DFT results

Q: What does r²SCAN+rVV10 with HSE06 band edges give for I on Se's site in ScSiSe3 in R-3 (in the growth that favours it most)?
A: The ΔEf(q = +1) with the Fermi energy at the VBM is -0.13 eV and the ΔEf(q = 0) with the Fermi energy at the VBM is 1.79 eV.

Q: What does r²SCAN with HSE06 band edges give for V_Pb in NaPbB₅O₉ in No. 14 (in the growth regime where the defect forms most readily)?
A: The formation energy with the Fermi level at midgap is 1.25 eV.